Calculations on InB2As3 [P-3m1, no. 164] with r²SCAN+rVV10 yield a density of states within about 0.4 eV of the Fermi level of 0.345 states/eV per atom. With HSE06 hybrid DFT, we obtain for Ge2InSbTe5 [Cm, no. 8] a calculated smallest direct gap of 0.629 eV. Calculations on ZrSi2O6 [C222, no. 21] with r2SCAN meta-GGA (remark: doubtful: it includes the strain energy of another functional's geometry) yield an energy of formation of -3.17 eV/atom. Calculations on ZnB2CGe [Pmn21] with PET-OMat-S (machine-learned potential) yield an energy of formation of 0.43 eV/atom.